DFT results

Crystal	Symmetry	Case	Functional	Result
V₂Fe	P3̄m1, no. 164	-	HISS	density of states within about 0.2 eV of the Fermi level 0.221 states/eV per atom
(110) YNiCu surface	Pmma, no. 51	film 9.4 angstroms in thickness	r2SCAN	surface energy 1.4 J/m2
(001) HfNbSn surface	I4/mmm, no. 139	film 22.7 angstroms in thickness	BEEF-vdW	density of states within about 0.2 eV of the Fermi level 0.522 states/eV per atom
Pb3Sn2S3Te2	Cm	neutral Sn vacancy (next to 4 S and 2 Te), 30-atom cell	HSE06	calculated gap between filled and empty levels 0.506 eV